crystal  symmetry  method  result
AsCaRb  #129  DFT (r2SCAN)  calculated band-gap energy 1.83 eV
ordered Sr0.5Ca2.5P2  #164  LAK  magnetic moment 0.00 μB per atom